ScTe2 (Immm, no. 71), spin-orbit: if heavy
functional: the bands' velocities (r2SCAN, with PBEsol's spin-orbit correction)
unscreened plasma frequency (r2SCAN, spin-orbit corrected where applicable): 3.71 eV

Sr7Bi3O2 (I4/mmm)
functional: the bands' velocities (r2SCAN, with PBEsol's spin-orbit correction)
unscreened plasma frequency (r2SCAN, spin-orbit corrected where applicable): 1.87 eV

TiSiTe (P4/nmm, no. 129), spin-orbit: if heavy
functional: the bands' velocities (r2SCAN, with PBEsol's spin-orbit correction)
unscreened plasma frequency (r2SCAN, spin-orbit corrected where applicable): 2.94 eV

Hf2ZrB4 (Immm, no. 71), spin-orbit: if heavy
functional: the bands' velocities (r2SCAN, with PBEsol's spin-orbit correction)
unscreened plasma frequency (r2SCAN, spin-orbit corrected where applicable): 4.22 eV

K7Sr2Te3 (P-3m1, no. 164), spin-orbit: if heavy
functional: the bands' velocities (r2SCAN, with PBEsol's spin-orbit correction)
unscreened plasma frequency (r2SCAN, spin-orbit corrected where applicable): 2.53 eV

Au3In2Ga (Cmcm, no. 63)
functional: the bands' velocities (r2SCAN, with PBEsol's spin-orbit correction)
unscreened plasma frequency (r2SCAN, spin-orbit corrected where applicable): 6.65 eV

ScHfAu4 (C2/m, no. 12), spin-orbit: if heavy
functional: the bands' velocities (r2SCAN, with PBEsol's spin-orbit correction)
unscreened plasma frequency (r2SCAN, spin-orbit corrected where applicable): 3.06 eV

Ca2Lu3N4 (P-3m1, no. 164)
functional: the bands' velocities (r2SCAN, with PBEsol's spin-orbit correction)
unscreened plasma frequency (r2SCAN, spin-orbit corrected where applicable): 1.98 eV

BaPt3Zn2 (P6/mmm, no. 191), spin-orbit: if heavy
functional: the bands' velocities (r2SCAN, with PBEsol's spin-orbit correction)
unscreened plasma frequency (r2SCAN, spin-orbit corrected where applicable): 4.84 eV

ReTcO6 (Fm-3m), spin-orbit: if heavy
functional: the bands' velocities (r2SCAN, with PBEsol's spin-orbit correction)
unscreened plasma frequency (r2SCAN, spin-orbit corrected where applicable): 5.45 eV

Zr4Mo3Re3Tc2 (R-3m, no. 166)
functional: the bands' velocities (r2SCAN, with PBEsol's spin-orbit correction)
unscreened plasma frequency (r2SCAN, spin-orbit corrected where applicable): 3.61 eV

PdPtBe2 (Fm-3m, no. 225), spin-orbit: if heavy
functional: the bands' velocities (r2SCAN, with PBEsol's spin-orbit correction)
unscreened plasma frequency (r2SCAN, spin-orbit corrected where applicable): 6.69 eV

LiCu2Sn (Pmmn)
functional: the bands' velocities (r2SCAN, with PBEsol's spin-orbit correction)
unscreened plasma frequency (r2SCAN, spin-orbit corrected where applicable): 6.69 eV

HfZrB4 (P6/mmm, no. 191), spin-orbit: if heavy
functional: the bands' velocities (r2SCAN, with PBEsol's spin-orbit correction)
unscreened plasma frequency (r2SCAN, spin-orbit corrected where applicable): 4.52 eV

ScZr3Os4 (Im-3m, no. 229), spin-orbit: if heavy
functional: the bands' velocities (r2SCAN, with PBEsol's spin-orbit correction)
unscreened plasma frequency (r2SCAN, spin-orbit corrected where applicable): 5.11 eV

Pt3TeSe2 (P-3m1, no. 164), spin-orbit: if heavy
functional: the bands' velocities (r2SCAN, with PBEsol's spin-orbit correction)
unscreened plasma frequency (r2SCAN, spin-orbit corrected where applicable): 4.66 eV